First-principles data

optB88-vdW//rev-vdW-DF2 run on cyclo[CCCHCHCCCHCH]* on Al/Ir-terminated IrAl(110) (remark: the same calculation in rev-vdW-DF2 missed its lab check) finished: ΔE_form (ref. CH₄(g) and H₂(g)) = 10.22 eV